crystal	case	theory	remark	result
hydroxylated monoclinic HfO2(-111), with 2.3 terminal OH and 2.3 bridging OH per nm²	Br atom (bonded to Br, and to Hf of the surface) of intact adsorbed Br2, coverage 0.76 per nm²	r2SCAN ΔSCF on r2SCAN+rVV10 geometries	its lab check passed, but had no case like this; less sure, as electrons probably drifted into a level that the hole pulls down	core-level Br 3d5/2 binding energy (from the vacuum level of the adsorbate-free surface, calibrated to one measured line) 75.47 eV
hydroxyl-covered wurtzite-type ZnO(0001) bearing 5.6 bridge-bonded OH groups per square nanometer	Br atom (in Br3Sn; bonded to Sn) of the adsorbed product of the step O-H* + SnBr4 → O-SnBr3* + HBr, coverage = 0.92/nm2	PBEsol ΔSCF on r2SCAN+rVV10 geometries	its lab check passed, but had no case like this; the slab has an unscreened polarization field; the slab's own field lowers the top's lines by roughly 0.2 eV against the substrate's; the product may have lower forms; less sure, as electrons probably drifted into a level that the hole pulls down	core-level Br 3d5/2 binding energy (from the vacuum level of the adsorbate-free surface, calibrated to one measured line) 72.72 eV
Ir(111), with a quarter layer of O in fcc hollows (2×2)	Br atom (bonded to Si) of intact adsorbed SiBr4, coverage 0.98 per nm²	RPBE ΔSCF on r2SCAN+rVV10 geometries	its lab check passed, but had no case like this; at best metastable, as a reacted form is lower	core-level Br 3d5/2 binding energy (from the Fermi level, calibrated to one measured line) 69.01 eV
bare Pd(111) slab	Br atom (bonded to 3 Pd of the surface) of reacted HBr (split into Br (on Pd) and H (on Pd)), coverage = 0.95/nm2	PBEsol ΔSCF on r2SCAN+rVV10 geometries	other products may be lower	core-level Br 3d5/2 binding energy (from the Fermi level, calibrated to one measured line) 68.68 eV